* the reaction N2H4* → 2 NH2* on Ir(211) precovered with 1.6 (EtCp) per nm², 1.82 nm² cell: rev-vdW-DF2 N–N separation in the transition state of the bond undergoing scission 1.75 Å, ν‡ (magnitude of the imaginary frequency, fixed slab) 460 cm^-1, net charge on the adsorbate at the saddle point (Bader partitioning) 0.05 e, zero-point energy correction to the forward activation energy -0.08 eV
* reaction (CH3)2NNH2* → N(CH3)2* + NH2* on Ru(0001) precovered with 1.3 dmbd per nm², 1.59 nm² cell, dmbd: 2,3-dimethylbutadiene: rev-vdW-DF2 N–N separation in the transition state of the bond undergoing scission 1.85 Å, ν‡ (magnitude of the imaginary frequency, fixed slab) 405 cm^-1, net charge on the adsorbate at the saddle point (Bader partitioning) -0.11 e, zero-point energy correction to the forward activation energy -0.09 eV